amorphous Al₂O₃ surface with 7.2 F atoms per nm², full inhibitor layer of aniline (bound by aniline → aniline*), lateral cell area 1.11 nm², 0.9 molecules per square nanometre by transition-state theory on ωB97M-V//r2SCAN+rVV10 (remark: r2SCAN+rVV10 missed its lab check on layers' densities and losses; one more molecule would fit; one patch of a glass that a learned potential made; the slab has a lower form) → base-10 logarithm of the rate constant for desorption of the intact molecule in s⁻¹ at 150 °C -5.3, base-10 logarithm of the rate constant for desorption of the intact molecule in s⁻¹ at 250 °C -0.8, base-10 logarithm of the rate constant for desorption of the intact molecule in s⁻¹ at 350 °C 2.2, base-10 logarithm of the rate constant for desorption of the intact molecule in s⁻¹ at 450 °C 4.4
a-SiO₂ slab with 4.1 surface OH per nm², bis(cyclopentadienyl)dimethylhafnium adsorbed on a full inhibitor layer of (dimethylamino)trimethylsilane (bound by SiMe3(NMe2) + H* → SiC3H9* + C2H7N; 2.8 per nm²), surface cell area 1.45 nm² by transition-state theory on optB88-vdW//r2SCAN+rVV10 (remark: not checked against measurements; one patch of a glass that a learned potential made; the slab has a lower form; with estimated vibrations) → base-10 logarithm of the rate constant for desorption of the intact molecule in s⁻¹ at 150 °C 9.6, base-10 logarithm of the rate constant for desorption of the intact molecule in s⁻¹ at 250 °C 11.2, base-10 logarithm of the rate constant for desorption of the intact molecule in s⁻¹ at 350 °C 12.3
amorphous Si₃N₄ film surface with NH₂ and NH site densities of 4.3 and 4.3 nm⁻², respectively, tricarbonyl(trimethylenemethane)ruthenium adsorbed on a full inhibitor layer of hexafluoroacetylacetone (enol) (bound by Hhfac + NH2* → C5HO2F6* + NH3; 1.7 per nm²), surface cell area 1.16 nm² by transition-state theory on optB88-vdW//r2SCAN+rVV10 (remark: not checked against measurements; one patch of a glass that a learned potential made; the slab has a lower form; with estimated vibrations) → base-10 logarithm of the rate constant for desorption of the intact molecule in s⁻¹ at 150 °C 10.7, base-10 logarithm of the rate constant for desorption of the intact molecule in s⁻¹ at 250 °C 12.0, base-10 logarithm of the rate constant for desorption of the intact molecule in s⁻¹ at 350 °C 12.9
amorphous HfO2 with 6.7 OH per nm², HfI4 adsorbed on a full inhibitor layer of aniline (bound by aniline + OH* → C6H6N* + H2O; 4.2 per nm²), less one molecule per cell,, 1.19 nm² cell by transition-state theory on rev-vdW-DF2//r2SCAN+rVV10 (remark: not checked against measurements; one patch of a glass that a learned potential made; with estimated vibrations) → base-10 logarithm of the rate constant for desorption of the intact molecule in s⁻¹ at 150 °C 12.6
bare Pt(111) surface, tetrakis(dimethylamido)hafnium adsorbed on a full inhibitor layer of 3-hexyne (bound by hexyne → C6H9* + ½ H2; 3.0 per nm²), surface cell area 1.67 nm² by transition-state theory on rev-vdW-DF2//r2SCAN+rVV10 (remark: not checked against measurements; with estimated vibrations) → base-10 logarithm of the rate constant for desorption of the intact molecule in s⁻¹ at 150 °C 12.6
bare Ru(0001) surface, isopropoxodimethylaluminium adsorbed on a full inhibitor layer of butanethiol (bound by BuSH → C4H9S* + ½ H2; 5.7 per nm²), less one molecule per cell,, surface cell area 1.57 nm² by transition-state theory on r2SCAN+rVV10 (remark: not checked against measurements; with estimated vibrations) → base-10 logarithm of the rate constant for desorption of the intact molecule in s⁻¹ at 150 °C 12.2
θ-TaN(0001), with a full layer of NH in the places of the next N, H2 adsorbed, surface cell area 0.89 nm² by transition-state theory on optB88-vdW//r2SCAN+rVV10 (remark: not checked against measurements; its electronic state is in doubt) → base-10 logarithm of the rate constant for desorption of the intact molecule in s⁻¹ at 250 °C 12.9, base-10 logarithm of the rate constant for desorption of the intact molecule in s⁻¹ at 350 °C 12.9, base-10 logarithm of the rate constant for desorption of the intact molecule in s⁻¹ at 450 °C 12.8
bare W(110) surface, tetrakis(dimethylamido)hafnium adsorbed on a full inhibitor layer of HCOOH (bound by HCOOH → CHO2* + ½ H2; 7.4 per nm²), less one molecule per cell,, surface cell area 1.48 nm² by transition-state theory on rev-vdW-DF2//r2SCAN+rVV10 (remark: not checked against measurements; a better pose may have been missed; with estimated vibrations) → base-10 logarithm of the rate constant for desorption of the intact molecule in s⁻¹ at 150 °C 11.6
disordered RuO2 layer on Ru(0001), with 3.8 OH per nm² (a model of ruthenium's native oxide), HfCl4 adsorbed on a full inhibitor layer of (dimethylamino)trimethylsilane (bound by SiMe3(NMe2) + H* → SiC3H9* + C2H7N; 2.5 per nm²), 1.57 nm² cell by transition-state theory on optB88-vdW//r2SCAN+rVV10 (remark: not checked against measurements; its electronic state is in doubt; one patch of a glass that a learned potential made; with estimated vibrations) → base-10 logarithm of the rate constant for desorption of the intact molecule in s⁻¹ at 150 °C 11.4, base-10 logarithm of the rate constant for desorption of the intact molecule in s⁻¹ at 250 °C 12.4, base-10 logarithm of the rate constant for desorption of the intact molecule in s⁻¹ at 350 °C 13.0
a-TiO₂ slab with 4.1 surface OH per nm², H2 adsorbed on a full inhibitor layer of 3-hexyne (bound by hexyne + H* → C6H11*; 2.7 per nm²), surface cell area 1.46 nm² by transition-state theory on HSE06-D3(BJ)//r2SCAN+rVV10 (remark: r2SCAN+rVV10 missed its lab check on layers' densities and losses; one patch of a glass that a learned potential made) → base-10 logarithm of the rate constant for desorption of the intact molecule in s⁻¹ at 150 °C 12.8, base-10 logarithm of the rate constant for desorption of the intact molecule in s⁻¹ at 250 °C 12.8, base-10 logarithm of the rate constant for desorption of the intact molecule in s⁻¹ at 350 °C 12.8, base-10 logarithm of the rate constant for desorption of the intact molecule in s⁻¹ at 450 °C 12.7
bare Mo(110) surface, tricarbonyl(trimethylenemethane)ruthenium adsorbed on a full inhibitor layer of acetic acid (bound by AcOH → C2H3O* + O* + ½ H2; 3.9 per nm²), surface cell area 1.54 nm² by transition-state theory on r2SCAN+rVV10 (remark: not checked against measurements; the inhibitors move aside, over an unknown barrier; with estimated vibrations) → base-10 logarithm of the rate constant for desorption of the intact molecule in s⁻¹ at 150 °C 12.7
Si(100)-(2×1), with one H on each dimer atom, methoxo(methyl)bis(methylcyclopentadienyl)hafnium adsorbed, 1.18 nm² cell by transition-state theory on optB88-vdW//r2SCAN+rVV10 (remark: not checked against measurements) → base-10 logarithm of the rate constant for desorption of the intact molecule in s⁻¹ at 150 °C 9.0, base-10 logarithm of the rate constant for desorption of the intact molecule in s⁻¹ at 250 °C 10.9, base-10 logarithm of the rate constant for desorption of the intact molecule in s⁻¹ at 350 °C 12.1, base-10 logarithm of the rate constant for desorption of the intact molecule in s⁻¹ at 450 °C 13.0